According to TASK, missing O atom near the interface of amorphous Al2O3 with amorphous SiO2 (within non-crystalline Al2O3, 5.2 Å from interface no. 1) (remark: one site in one model; includes a wider rearrangement of the stack; the carrier is trapped on other atoms nearby; the same calculation in HSE06 missed its lab check) has a (0/-2) charge transition level above the a-Al2O3 VBM of 4.78 eV.